{"compound": "Dy2Cr2C3", "space_group": "No. 12", "method": "DFT (r2SCAN)", "density [g/cm³]": 8.24, "energy above competing phases [meV/atom]": -25, "states at Fermi level [per eV per atom]": 0.41}
{"compound": "SrIn2Sn2", "space_group": "No. 164", "method": "r2SCAN+rVV10", "density [g/cm³]": 5.93, "energy above competing phases [meV/atom]": 8, "cohesive energy [eV/atom]": 3.22, "states at Fermi level [per eV per atom]": 0.18}
{"compound": "YCu6O8Cl", "space_group": "No. 225", "method": "DFT (r2SCAN)", "density [g/cm³]": 5.45, "energy above competing phases [meV/atom]": -27, "cohesive energy [eV/atom]": 4.50, "states at Fermi level [per eV per atom]": 0.11}
{"compound": "Ba4Ti3O10", "space_group": "Fmm2", "method": "DFT (r2SCAN)", "density [g/cm³]": 5.95, "energy above competing phases [meV/atom]": 3, "cohesive energy [eV/atom]": 6.33}
{"compound": "Sc2N", "space_group": "R-3m", "method": "DFT (r2SCAN)", "density [g/cm³]": 3.61, "energy above competing phases [meV/atom]": 49, "cohesive energy [eV/atom]": 5.69, "states at Fermi level [per eV per atom]": 0.74}
{"compound": "AlGe", "space_group": "No. 194", "method": "DFT (r2SCAN)", "density [g/cm³]": 3.64, "energy above competing phases [meV/atom]": 242, "cohesive energy [eV/atom]": 3.49, "states at Fermi level [per eV per atom]": 0.37}
{"compound": "Rb3Nb(O2)4", "space_group": "No. 121", "method": "DFT (r2SCAN)", "density [g/cm³]": 3.95, "energy above competing phases [meV/atom]": 80, "cohesive energy [eV/atom]": 4.14}
{"compound": "Nb5Sb4", "space_group": "No. 87", "method": "r2SCAN+rVV10", "density [g/cm³]": 8.29, "energy above competing phases [meV/atom]": -15, "cohesive energy [eV/atom]": 5.39, "states at Fermi level [per eV per atom]": 0.45, "measured": "density 8.17 g/cm³"}
{"compound": "CrB-type HfAl", "space_group": "Cmcm", "method": "DFT (r2SCAN)", "density [g/cm³]": 9.09, "energy above competing phases [meV/atom]": 20, "cohesive energy [eV/atom]": 5.43, "states at Fermi level [per eV per atom]": 0.51, "measured": "density 9.042 g/cm³ (X-ray)"}
{"compound": "Bi2Si3O9", "space_group": "No. 176", "method": "r2SCAN+rVV10", "density [g/cm³]": 5.68, "energy above competing phases [meV/atom]": 3, "cohesive energy [eV/atom]": 5.72}
{"compound": "MgZr4O9", "space_group": "C2/m", "method": "DFT (r2SCAN)", "density [g/cm³]": 5.36, "energy above competing phases [meV/atom]": 64, "cohesive energy [eV/atom]": 7.14}
{"compound": "HfGe", "space_group": "No. 62", "method": "DFT (r2SCAN)", "density [g/cm³]": 11.49, "energy above competing phases [meV/atom]": 2, "cohesive energy [eV/atom]": 5.81, "states at Fermi level [per eV per atom]": 0.17}
{"compound": "Bi3SbTe2", "space_group": "No. 15", "method": "r2SCAN+rVV10", "density [g/cm³]": 8.52, "energy above competing phases [meV/atom]": 105, "cohesive energy [eV/atom]": 2.63, "states at Fermi level [per eV per atom]": 0.65}
{"compound": "Nd4HgS2", "space_group": "Cmcm", "method": "DFT (r2SCAN)", "density [g/cm³]": 7.17, "energy above competing phases [meV/atom]": 3, "states at Fermi level [per eV per atom]": 0.62}
{"compound": "MnMo2S4", "space_group": "No. 12", "method": "DFT (r2SCAN)", "density [g/cm³]": 5.20, "energy above competing phases [meV/atom]": 40, "cohesive energy [eV/atom]": 4.67}
{"compound": "Ge4SiSe6", "space_group": "No. 9", "method": "r2SCAN+rVV10", "density [g/cm³]": 4.52, "energy above competing phases [meV/atom]": 129, "cohesive energy [eV/atom]": 3.57}